First-principles data

ilmenite TiNiO3 (No. 148) / PBEsol+DMFT (remark: not the ground state) / max. long-lived d moment (PM state) 1.837 μ_B / maximum instantaneous local moment of a d shell 1.883 μ_B
D019 MoCo3 (P63/mmc), W substituting for Mo, 25% W / PBEsol+DMFT / max. long-lived d moment (PM state) 0.235 μ_B / maximum instantaneous local moment of a d shell 1.766 μ_B
MnScLi2Se4 (No. 10), neutral Mn-site vacancy, supercell of 32 atoms / PBEsol+DMFT / max. long-lived d moment (PM state) 3.513 μ_B / maximum instantaneous local moment of a d shell 3.697 μ_B
Ti2TaCo8Al (Pmm2) / PBEsol+DMFT / max. long-lived d moment (PM state) 0.319 μ_B / maximum instantaneous local moment of a d shell 1.628 μ_B
Mn3GeC (No. 166), Al substituting for Ge, substituted fraction x = 1/7 / PBEsol+DMFT / max. long-lived d moment (PM state) 2.707 μ_B / maximum instantaneous local moment of a d shell 3.107 μ_B
Ir3Cr (No. 221) / PBEsol+DMFT / max. long-lived d moment (PM state) 1.095 μ_B / maximum instantaneous local moment of a d shell 2.310 μ_B
Ru2Mo, slab model of the (0001) surface, ca. 13 Å thick, outermost ruthenium exchanged for cobalt / PBEsol+DMFT / max. long-lived d moment (PM state) 0.579 μ_B / maximum instantaneous local moment of a d shell 1.763 μ_B / mass enhancement m*/m 1.656
NiFe2B2 (No. 71) / PBEsol+DMFT / max. long-lived d moment (PM state) 1.053 μ_B / maximum instantaneous local moment of a d shell 1.982 μ_B / mass enhancement m*/m 2.331
NiSb2 (No. 205), (001) face, 9.3 Å thin film / PBEsol+DMFT / max. long-lived d moment (PM state) 0.039 μ_B / maximum instantaneous local moment of a d shell 0.967 μ_B / mass enhancement m*/m 1.108
FeCu3Se4 (No. 215), neutral Se-site vacancy, supercell of 32 atoms / PBEsol+DMFT / max. long-lived d moment (PM state) 2.769 μ_B / maximum instantaneous local moment of a d shell 2.922 μ_B
NbMo2TiS8 (No. 44), neutral S-site vacancy (site 3 of 4), supercell of 24 atoms / PBEsol+DMFT / max. long-lived d moment (PM state) 0.281 μ_B / maximum instantaneous local moment of a d shell 1.773 μ_B
ZrTaCoSi2 (I-4m2) / PBEsol+DMFT / max. long-lived d moment (PM state) 0.644 μ_B / maximum instantaneous local moment of a d shell 1.526 μ_B